Simulation summary

Crystal; Space group; Case; Theory; Calculated E_gap [eV]
CdPb3Zn4Se8; P3m1; in the unit cell of CdHg3Zn4Se8; hybrid DFT (HSE06); 1.1
LiY2Cu2; P4/mbm; -; vdW-DF2; 0.0
Ni5GaP; P4/mmm; -1.6% biaxial strain parallel to (100); AM05; 0.0
Sr2CoWO6; Fm-3m; -; DFT (PBEsol); 0.0